First-principles data

LaScPd5PtSi (Cm) by SevenNet-l3i5 (machine-learned potential) (remark: doubtful: the cell and its end members may not have kept one structure) -> enthalpy of mixing ΔH_mix from the Cm end members La2Pd5PtSi and Sc2Pd5PtSi 21.17 meV atom⁻¹